{"formula": "monoclinic Rb2YScSeS3", "sg": "Pm", "xc": "PBEsol", "directional harmonic mean hole mass ⟨1/m_h*⟩⁻¹ [m₀]": 0.476, "G_VRH [GPa]": 28.81, "aggregate Young's modulus Y (VRH) [GPa]": 71.65, "largest normal-mode wavenumber at the simulation cell's Brillouin-zone center [cm-1]": 286.2, "mixing enthalpy with respect to P2/m Rb2YScSe4 and P2/m Rb2YScS4 [meV/atom]": 1.386, "Poisson's ratio (Voigt–Reuss–Hill average)": 0.244}
{"formula": "tetragonal BeHgZn2Te4", "sg": "I-4", "xc": "PBEsol", "directional harmonic mean hole mass ⟨1/m_h*⟩⁻¹ [m₀]": 0.180, "G_VRH [GPa]": 23.72, "aggregate Young's modulus Y (VRH) [GPa]": 61.51, "elastic stiffness coefficient c11 [GPa]": 71.22, "elastic stiffness coefficient c12 [GPa]": 39.86}
{"formula": "tetragonal CsKNa2Se2", "sg": "P4mm", "xc": "PBEsol", "directional harmonic mean hole mass ⟨1/m_h*⟩⁻¹ [m₀]": 1.090, "G_VRH [GPa]": 9.63, "aggregate Young's modulus Y (VRH) [GPa]": 25.08, "elastic stiffness coefficient c11 [GPa]": 38.81, "elastic stiffness coefficient c12 [GPa]": 7.35}
{"formula": "trigonal BaSWO6", "sg": "P3", "xc": "PBEsol", "directional harmonic mean hole mass ⟨1/m_h*⟩⁻¹ [m₀]": 5.173, "G_VRH [GPa]": 10.86, "aggregate Young's modulus Y (VRH) [GPa]": 30.26, "elastic stiffness coefficient c11 [GPa]": 65.36, "elastic stiffness coefficient c12 [GPa]": 53.27}
{"formula": "trigonal Na3ClBr2", "sg": "P-3m1", "xc": "r²SCAN", "directional harmonic mean hole mass ⟨1/m_h*⟩⁻¹ [m₀]": 1.178}
{"formula": "trigonal SrCa2Sb2", "sg": "P-3m1", "xc": "EV93", "directional harmonic mean hole mass ⟨1/m_h*⟩⁻¹ [m₀]": 0.529}
{"formula": "monoclinic Y2Tl2Te3S", "sg": "Cm", "xc": "PBEsol", "directional harmonic mean hole mass ⟨1/m_h*⟩⁻¹ [m₀]": 0.387, "G_VRH [GPa]": 21.88, "aggregate Young's modulus Y (VRH) [GPa]": 54.66, "largest normal-mode wavenumber at the simulation cell's Brillouin-zone center [cm-1]": 226.9, "mixing enthalpy with respect to R-3m YTlTe2 and R-3m YTlS2 [meV/atom]": 11.79, "Poisson's ratio (Voigt–Reuss–Hill average)": 0.249}
{"formula": "triclinic TlHPbF6", "sg": "P1", "xc": "PBEsol", "remark": "doubtful", "directional harmonic mean hole mass ⟨1/m_h*⟩⁻¹ [m₀]": 2.893}
{"formula": "triclinic Cu2HgBr3I", "sg": "P1", "xc": "r²SCAN", "directional harmonic mean hole mass ⟨1/m_h*⟩⁻¹ [m₀]": 0.930}
{"formula": "tetragonal Mg2Cd3ZnSe6", "sg": "P-4m2", "xc": "r²SCAN", "directional harmonic mean hole mass ⟨1/m_h*⟩⁻¹ [m₀]": 0.392}
{"formula": "monoclinic AlInB2PAs3", "sg": "Cm", "xc": "r²SCAN", "directional harmonic mean hole mass ⟨1/m_h*⟩⁻¹ [m₀]": 0.238, "largest normal-mode wavenumber at the simulation cell's Brillouin-zone center [cm-1]": 627.2}
{"formula": "cubic VRhGe", "sg": "F-43m", "xc": "PBEsol", "directional harmonic mean hole mass ⟨1/m_h*⟩⁻¹ [m₀]": 0.450, "G_VRH [GPa]": 62.00, "aggregate Young's modulus Y (VRH) [GPa]": 167.5, "elastic stiffness coefficient c11 [GPa]": 246.8, "elastic stiffness coefficient c12 [GPa]": 158.0}
{"formula": "tetragonal RbGaF4", "sg": "P4/mmm", "xc": "r²SCAN", "remark": "doubtful", "directional harmonic mean hole mass ⟨1/m_h*⟩⁻¹ [m₀]": 1.504}
{"formula": "tetragonal ordered Ga0.2Al0.8Sb", "sg": "I-4m2", "xc": "LDA", "directional harmonic mean hole mass ⟨1/m_h*⟩⁻¹ [m₀]": 0.164}
{"formula": "YInN2", "sg": "I41/amd", "xc": "PBEsol", "directional harmonic mean hole mass ⟨1/m_h*⟩⁻¹ [m₀]": 0.625, "G_VRH [GPa]": 97.74, "aggregate Young's modulus Y (VRH) [GPa]": 245.8, "elastic stiffness coefficient c11 [GPa]": 272.3, "elastic stiffness coefficient c12 [GPa]": 87.35}
{"formula": "BaCa3Se4", "sg": "Pm-3m", "xc": "r²SCAN", "directional harmonic mean hole mass ⟨1/m_h*⟩⁻¹ [m₀]": 0.459, "G_VRH [GPa]": 30.45, "aggregate Young's modulus Y (VRH) [GPa]": 75.19, "largest normal-mode wavenumber at the simulation cell's Brillouin-zone center [cm-1]": 190.1, "mixing enthalpy with respect to Fm-3m BaSe and Fm-3m CaSe [meV/atom]": 96.55, "Poisson's ratio (Voigt–Reuss–Hill average)": 0.235}